When ScSbO4 (space group I41md) (temperature: 300) is calculated with DFT (r2SCAN), the phonon thermal conductivity κph in the direction where it is highest, from the Boltzmann equation with r2SCAN at room temperature is 22.06 W/mK, the isotropic average of the lattice thermal conductivity tensor at room temperature without isotopic disorder (phonon Boltzmann equation, r2SCAN meta-GGA) is 19.63 W/mK, the four-phonon (4ph) share of scattering among the phonons responsible for heat transport at room temperature from the Peierls–Boltzmann equation in r2SCAN is 2.9 %, the cutoff MFP giving half of the total lattice thermal conductivity at room temperature by the BTE with the r2SCAN meta-GGA is 73.4 nm, the r2SCAN phonon thermal conductivity in the a direction at room temperature from Boltzmann transport theory is 18.31 W/mK and the b-axis κl at room temperature obtained by solving the BTE with the r²SCAN functional is 18.31 W/mK.